Formula; Space group; System; Theory; Largest shift of a host atom [Å]
In8IrO8; I4/mmm; neutral C interstitial, 34-atom cell; r2SCAN meta-GGA; 0.224
Al3Cu2Rh; P-3m1; neutral N interstitial, 36-atom cell; r2SCAN meta-GGA; 0.434